DFT results

r2SCAN predicts that Sr2CaAu4Ga3 (P-4m2, no. 115) has a colour CIELAB (L*) of 82, a colour CIELAB (a*) of 1, a colour CIELAB (b*) of 3 and a colour CIELAB (C*) of 3.
r2SCAN predicts that Nb2Ni3Ir3 (Pmmm, no. 47) has a colour CIELAB (L*) of 84, a colour CIELAB (a*) of -1, a colour CIELAB (b*) of 2 and a colour CIELAB (C*) of 2.